Simulation summary

orthorhombic AgCd2AlS4 (space group No. 31), (110) facet
functional: r2SCAN+rVV10
surface formation energy: 0.5 J m⁻²

orthorhombic Mn3Al2B2 (space group No. 65), (111) facet
functional: r²SCAN
surface formation energy: 1.8 J m⁻²

monoclinic CaLa2PtO6 (space group No. 14), (10-2) facet
functional: r2SCAN+rVV10
surface formation energy: 1.8 J m⁻²

monoclinic NbSi15B8P8 (space group No. 5), (11-1) facet
functional: r²SCAN
surface formation energy: 1.6 J m⁻²

tetragonal CsCuO (space group No. 139), (110) facet
functional: r²SCAN
surface formation energy: 0.2 J m⁻²

Ta4SiC2 (space group P63/mmc), (10-11) surface
functional: r²SCAN
surface formation energy: 2.6 J m⁻²

Ti3TlC (space group Pm-3m), (210) surface
functional: r²SCAN
surface formation energy: 2.3 J m⁻²

tetragonal Y5SbTe4 (space group No. 139), (001) facet
functional: r²SCAN
surface formation energy: 0.3 J m⁻²

monoclinic Ag2MgSiS4 (space group No. 7), (230) facet
functional: r2SCAN+rVV10
remark: perhaps lowered by a distortion
surface formation energy: 0.5 J m⁻²

Cu2GeTe2Se (space group Imm2), (010) surface
functional: r2SCAN+rVV10
surface formation energy: 0.5 J m⁻²

Pb3Fe2Te2O12 (space group Cc), (010) surface
functional: r²SCAN
surface formation energy: 0.6 J m⁻²

tetragonal Pb8Zr4Ti3SiO24 (space group No. 107), (110) facet
functional: r²SCAN
surface formation energy: 0.8 J m⁻²

orthorhombic BaLaCuS3 (space group No. 62), (301) facet
functional: r2SCAN+rVV10
surface formation energy: 0.8 J m⁻²

hexagonal LiNi5Si3 (space group No. 193), (10-10) facet, nonmagnetic calculation
functional: r²SCAN
surface formation energy: 1.6 J m⁻²

rhombohedral MoCr7 (space group No. 166), (10-11) facet, nonmagnetic calculation
functional: r²SCAN
surface formation energy: 3.6 J m⁻²

tetragonal Ca2ZnAsN (space group No. 123), (211) facet
functional: r2SCAN+rVV10
surface formation energy: 1.1 J m⁻²

chalcopyrite lithium gallium telluride (space group No. 122), (101) facet
functional: r2SCAN+rVV10
surface formation energy: 0.5 J m⁻²

TmCu2Ge2 (space group I4/mmm), (116) surface
functional: r²SCAN
surface formation energy: 1.2 J m⁻²

InGaAl2O6 (space group Pna21), (111) surface
functional: r²SCAN
remark: perhaps lowered by a distortion
surface formation energy: 1.7 J m⁻²

Ti6O2N (space group P-31m), (11-22) surface
functional: r²SCAN
surface formation energy: 2.2 J m⁻²

hexagonal Ta3MoS8 (space group No. 194), (0001) facet
functional: r2SCAN+rVV10
surface formation energy: 0.2 J m⁻²

Ag16Cu8RhO4(PO4)7 (space group P1), (001) surface
functional: r²SCAN
remark: perhaps lowered by a distortion
surface formation energy: 0.5 J m⁻²

orthorhombic ordered Mg0.25Cd0.75Te (space group No. 38), (010) facet
functional: r²SCAN
surface formation energy: 0.4 J m⁻²

aurihydrargyrumite (Au6Hg5), (11-20) facet
functional: r²SCAN
surface formation energy: 0.6 J m⁻²